According to DFT-r2SCAN, LiGa2AsSe2 (space group I-4m2) has a computed E_g of 1.34 eV.